Calculated properties

ordered ZrS1.5Se0.5 (Pm) by r2SCAN+rVV10 → E_form -1.8 eV/atom
Hf2W (I4/mmm) by r2SCAN+SOC → E_form 0.2 eV/atom
CaYPt4Zn2 (P-6m2) by r²SCAN → E_form -0.9 eV/atom
Nb4VC2N3 (P-6m2) by MACE-MPA-0 (machine-learned potential) → E_form -0.7 eV/atom
TaNi3 (P63/mmc) by optB88-vdW → E_form -0.4 eV/atom
MnIn12 (Im-3) by r²SCAN → E_form 0.0 eV/atom
Co2SbAsS2 (P21) by r2SCAN+rVV10 → E_form -0.5 eV/atom
La2PTe (R-3m) by r2SCAN+SOC → E_form -1.9 eV/atom
Cd2Si2P3As (C2) by r²SCAN → E_form -0.3 eV/atom
CsHgInF6 (P312) by GGA-PBEsol → E_form -2.2 eV/atom
Sn2Ge2SeS2Te (Pm) by r2SCAN+rVV10 → E_form -0.3 eV/atom
Ca4PSbBr2 (P2/m) by GGA-PBEsol → E_form -1.5 eV/atom